DFT results

Formula; Symmetry; System; Theory; Remark; Result
Si-terminated fluorite NiSi2(111) roughened by 0.5 monolayer of its own atoms on random lattice sites; -; 2-sample average, termination cut with the top plane 0.78 Å above the next (Ni) plane, 151 Å² surface supercell; LAK + Boltzmann transport; the same calculation in r2SCAN missed its lab check on pure metals; "diffuse scattering fraction 1 - p (0 for specular scattering) 0.731; slope of film resistivity versus inverse thickness per surface, thick-film limit 22.90 μΩ cm nm"
Mo(CO)₂(NO)* → Mo(CO)(NO)* + CO* on Mo(111); -; -; RPBE//rev-vdW-DF2; "further bonds break past the saddle; the top lies below the separated reactants or products"; activation energy (Ea) relative to the adsorbed reactant state -0.05 eV
reaction MoCp2* → Mo(cyclo[CCHCHCHCH])(Cp)* + H* on Mo/N-terminated β-Mo2N(001); -; -; rev-vdW-DF2; -; "dTS(C-H), breaking bond 1.45 Å; ν‡ (magnitude of the imaginary frequency, fixed slab) 657 cm⁻¹; q_ads(TS), net Bader charge -1.05 e; ZPE(TS) − ZPE(reactant state) -0.19 eV"
SiO₂(101) (α-cristobalite, single SiOH: 4.9 nm⁻²); -; "C atom (in CHCl2HfO2; bonded to H and 2 O) of the adsorbed product of the step O-HfCl3* + HCOOH → O-HfCl2(O2CH)* + HCl (earlier: HfCl4 binds at O-H and loses Cl as HCl), surface coverage 0.61 nm⁻²"; r2SCAN on r2SCAN+rVV10 geometries; "the product may have lower forms; less sure, as electrons probably drifted into a level that the hole pulls down"; "atoms-in-molecules (AIM) charge on C with the core vacancy present and its charge counted 0.48 e; change in adsorbate Bader electron population from the ground state to the core-hole state (overestimates electron transfer) 0.16"
diffusion of the pair of substitutional S and a vacancy on Si sites along the (211) twin boundary in C11b WSi2; -; -; RPBE; not checked against measurements; "migration energy along [12̄0] 1.79 eV; migration energy along [215̄] 2.06 eV; migration barrier along the easiest direction, referenced to bulk 0.63 eV; migration barrier in the easiest direction minus the bulk's, plus the segregation energy -0.82 eV"
gas-phase reaction [LiCl]2 → 2 LiCl; -; -; CCSD(T)//PBE0-D3(BJ); -; dissociation enthalpy at 298 K 211.4 kJ mol⁻¹
InGaZnO₄ (amorphous, low density, 5.24 g/cm³); -; "O atom (neighbours Zn at 2.01 Å (which has 4 O), Zn at 2.01 Å (4 O), In at 2.15 Å (6 O), In at 2.24 Å (6 O); 2.38 Å from the defect) at an O vacancy (charge +2; the missing O was bonded to 2 In and 1 Zn; nearest metals In at 2.0 Å, In at 2.1 Å, Zn at 2.3 Å, Ga at 3.1 Å and Zn at 3.2 Å)"; LAK on r2SCAN geometries; "such values missed their lab check; a learned potential made the glass; includes a lasting rearrangement of the glass"; "¹⁷O C_Q -2.22 MHz; quadrupole asymmetry parameter η 0.63"
amorphous phase of In-Ga-Zn-O with 1:1:4 cation stoichiometry; -; "In atom (with a share of the trapped electrons; neighbours O at 2.19, 2.28, 2.34 and 2.63 Å; nearest metal In at 3.36 Å; 1.83 Å from the defect) at an O vacancy (charge 0; the missing O was bonded to 2 In and 2 Zn; nearest metals In at 1.8 Å, In at 2.2 Å, Zn at 2.4 Å, Zn at 3.0 Å and Zn at 3.4 Å)"; LAK ΔSCF on r2SCAN geometries; "not checked against measurements; a learned potential made the glass; it may ionize in a larger cell"; ΔBE(In 3d) relative to the In mean in the defect-free film -0.35 eV
amorphous phase of In-Ga-Zn-O with 2:2:1 cation stoichiometry; -; "O atom (bonded to 1 In, 2 Ga and 1 Zn; to 1 In and 2 Ga without the defect; 3.22 Å from the defect) at interstitial H (charge +1; as a hydroxyl; nearest metals Ga at 2.2 Å, Ga at 2.5 Å, Ga at 2.7 Å, In at 2.8 Å and Ga at 3.3 Å)"; HSE06 on r2SCAN geometries; "such values missed their lab check; a learned potential made the glass"; ¹⁷O C_Q 3.68 MHz
clean Cu(111); -; "Si atom (in C3H9Si; bonded to 3 C, and to 2 Cu of the surface) of the adsorbed product of the step SiMe3(NMe2) → SiMe3* + NMe2*, surface coverage 1.14 nm⁻²"; PBEsol ΔSCF on r2SCAN+rVV10 geometries; "not checked against measurements; the product may have lower forms"; core-level Si 2p3/2 binding-energy shift (relative to Si bonded to N and 3 C in gaseous SiMe3(NMe2), after adding the adsorbate-free surface's work function) -1.31 eV
formation of [VO₂(C₆H₅O₂)(OH)]⁻ and H₂O from [VO₂(OH)₂]⁻ and C₆H₆O₂ in aqueous media; -; ligand, in any protonation state: catecholate; ωB97M-V/SMD//B3LYP-D4 with 12 explicit outer waters; not checked against measurements, and ωB97M-V/SMD's mean absolute error on binding constants is 1.8 log units; "log K value for the reaction at 25 °C -0.9; standard Gibbs free energy of reaction at 25 °C 5.3 kJ mol⁻¹"
beta-Si3N4; P63/m; interstitial C, charge -2, C1 symmetry; r²SCAN; -; "length of the defect's C-N bond 1.502 Å; net μ_spin 0 Bohr magnetons"
Σ17 (410)[001] symmetric tilt grain boundary in diamond-structure germanium; -; -; r²SCAN; -; distance from the centre of the largest interstitial void to the nearest atomic nucleus 2.69 Å
substitutional In atom occupying the Li site at the (112̄0) wall between 180° domains in R3c LiNbO₃; -; on the Y wall with the defect in charge state +2 at (0.25, 0.25, 0.25) of the paraelectric parent's rhombohedral cell, one defect every 82 Å² of wall; HSE06 on r2SCAN+rVV10 geometries; not checked against measurements; ΔE‡ for motion of the undefected domain wall, same area of wall 0.219 eV
Σ39 (752)[-111] symmetric tilt grain boundary in diamond-cubic Si; -; -; HSE06; not checked against measurements; work of separation 2.77 J m-2
isolated neutral Cr–Ni diatomic system; -; collision: head-on, energy: CM frame, electronic state: lowest found; scalar-relativistic ωB97M-V; not checked against measurements; "distance of closest approach at 1 eV 1.750 Å; distance of closest approach at 3 eV 1.584 Å; distance of closest approach at 10 eV 1.363 Å; distance of closest approach at 30 eV 1.148 Å; distance of closest approach at 100 eV 0.916 Å; distance of closest approach at 300 eV 0.708 Å"
CH₃CHCHC adsorbed on the Si-terminated C54 TiSi₂(111) surface; -; -; r2SCAN+rVV10//rev-vdW-DF2; the same calculation in rev-vdW-DF2 missed its lab check; energy of formation from CH₄(g) and H₂(g) 4.38 eV
Na adatom on free-standing 1L 1H-WS₂ with a WS6 nanopore (one W and all six S bonded to it absent); -; -; HSE06+rVV10 on r2SCAN+rVV10 geometries; "not checked against measurements; may not be converged; the empty opening is metastable; assumes that the spin changes freely; leaving the opening costs more"; "energy barrier for passing through the monolayer from the landing site 0.06 eV; ΔE‡ for passage through the sheet from the most stable site 0.29 eV"
the (30-31)[1-210] symmetric tilt grain boundary in hcp Zr; -; -; r2SCAN + Landauer transport; "this method missed its lab check; a lower structure may exist; may depend on the cell's size"; "ASR (area-specific resistance) 2.14 fΩ m²; electron reflection coefficient R (mean) 50.8 %; G/A (Landauer) 0.2369 ×10¹⁵ S/m²"
a free-standing (011) film of 8 cation layers cut from monoclinic (P21/c) HfO2; -; with 1 × (O replaced by NH) on each face per 37 Å² cell; HSE06 on r2SCAN+rVV10 geometries; "not checked against measurements; sensitive to the arrangement of H; the k-mesh can miss a band edge"; bulk-referenced electron affinity (average of the two surfaces) 1.40 eV
SiH₂Cl₂/RuSi(110) (CsCl-type, Ru/Si-terminated); -; -; detailed balance with unit sticking on RPBE//rev-vdW-DF2; "the same calculation in rev-vdW-DF2 missed its lab check on binding energies; some starts fell apart, so it may be short-lived"; "lg(k_des/s⁻¹) at T = 200 °C 8.6; lg(k_des/s⁻¹) at T = 300 °C 10.0; lg(k_des/s⁻¹) at T = 400 °C 10.9"
anion-substituted wurtzite AlN with 2.08 C and 2.08 O atoms per 100 anion sites; -; Al₄₈CN₄₆O supercell, zero stress; PBEsol; not checked against measurements; "a lattice parameter 3.119 Å; unit-cell parameter c 4.985 Å"
the reaction RhCl(CO)2* → Rh(CO)2* + Cl* on Rh(111) precovered with 6.0 CH3 per nm²; -; 1.01 nm² cell; harmonic transition-state theory on optB88-vdW//rev-vdW-DF2; "the same calculation in rev-vdW-DF2 missed its lab check on clean surfaces' barriers; the layer rearranges into a higher form than its reference, and a lower one may exist; the search may have missed a lower arrangement of the layer; may be too fast, as any rise to the separated fragments isn't counted"; "log10(k1/s⁻¹), forward step, T = 200 °C 9.5; log10(k1/s⁻¹), forward step, T = 300 °C 10.2; log10(k1/s⁻¹), forward step, T = 400 °C 10.6; common logarithm of the reaction probability per surface collision from the gas phase at 300 °C, layer blocking not included 0.0"
the gas-phase dissociation iPrNH2⁺ → NHiPr + H⁺; -; parent molecule: isopropylamine; ωB97M-V//ωB97X-D3(BJ); not checked against measurements; energy of dissociation at 0 K 9.06 eV
an adatom of Au on free-standing monolayer InSe; -; -; r2SCAN+rVV10 + SOC; such values missed their lab check; "E(+1/0) - E_VBM 1.05 eV; E_CBM - E(+1/0) 1.00 eV; (+1/0) transition level referenced to vacuum -5.19 eV; E(0/-1) - E_VBM 1.77 eV; E_CBM - E(0/-1) 0.27 eV; (0/-1) transition level referenced to vacuum -4.47 eV"
MoSi₂ film grown by thermal ALD from sequential Mo(C₆H₆)₂ and SiH₂I₂ exposures, in that order, on Si-terminated tetragonal-phase MoSi₂(112); -; doses: 10 Pa for 2 s then 100 Pa for 10 s, with 5 s purges; a mean-field microkinetic model on optB88-vdW//rev-vdW-DF2 (worse than guessing on published processes); "this model missed its lab check; the model has no sink for the precursor's carbon, so any that stays limits growth; no sign that the precursor is stable; some by-products' volatility is assumed; saturation is unsure, as dense layers rebuild the surface"; ALD process window, max. temperature (50–400 °C scanned) 400 °C
sinoite (Si₂N₂O); -; B incorporated on the Si sublattice, charge -1, C1 symmetry, local vibrational mode: the 2nd highest of 3, mostly of atoms other than the defect's B, in a phonon gap; r²SCAN; -; "normalized kinetic energy distribution (KED) weight in the mode for a neighboring N atom 1.60 Å away from the defect's B 0.36; normalized kinetic energy distribution (KED) weight in the mode for a neighboring N atom 1.61 Å away from the defect's B 0.22; fraction of the mode's kinetic energy localized on the defect's B atom 0.09; fractional contribution of a nearby silicon atom to the kinetic energy of the mode (greater of 2 such contributions) 0.06; mode kinetic energy fraction on the smaller contributor of 2 nearby Si atoms 0.05"
gaseous SeMe(vinyl); -; name: methyl(vinyl)selenium; CCSD(T)//ωB97X-D3(BJ); "not checked against measurements; the ion is at best metastable"; "AEA (anion consists of loosely bound fragments) -0.39 eV; E(neutral) − E(anion) at the optimised anion geometry (weakly bound fragments) 2.22 eV"
monoclinic ZrO₂; -; Te incorporated on the O sublattice, O site with 4 Zr ligands, mean bond length 2.21 Å, net spin moment 1 μB when the charge is +5 and 0 μB when it is +4, metastable geometry at charge +5; HISS; "it has rearranged away from the named sites; one charge is never the lowest (negative U); an unsure charge correction; this method missed its lab check"; "E(+5/+4) - E_VBM 1.25 eV; E_CBM - E(+5/+4) 4.89 eV"
TiO₂:Ba (rutile, 1 Ba_Ti + 1 V_O in 12 f.u.); -; stress-free P1 cell, most stable atomic arrangement found, axes from the ideal rutile unit cell (a ≤ b); PBEsol; "not checked against measurements; the rutile cell is probably only metastable; the rutile cell is partly reconstructed; the rutile cell can't hold a distortion that may lower it"; "unit cell parameter a 4.642 Å; cell length b 4.741 Å; c-axis length 2.948 Å; V/f.u. 32.39 Å^3; largest departure of a unit-cell angle from 90° 2.9 degrees"
transition state for the gas-phase ligand-exchange reaction TiF₄ + Al(C₂H₅)₃ → Ti(C₂H₅)F₃ + Al(C₂H₅)₂F; -; step 2 of the 2-step singlet mechanism; ωB97X-D3(BJ); -; "length of the Ti–F bond that is cleaved in the reaction 2.19 Å; Mayer bond order of the reaction's scissile Ti–F bond 0.26; length of the Al–C bond that is cleaved in the reaction 2.99 Å; Mayer bond order of the reaction's scissile Al–C bond 0.03; Ti-C bond distance (bond that forms during the reaction) 2.09 Å; titanium-carbon bond order from Mayer analysis for the bond that the reaction forms 1.04"
AlH(CH₃)F(a) → AlH(CH₃)(a) + F(a) on IrAl(110)-Al/Ir; -; -; harmonic transition-state theory on rev-vdW-DF2; "this method missed its lab check on barriers; the saddle has no imaginary mode on a rigid slab"; log10 of the reactive sticking coefficient at 300 °C 0.0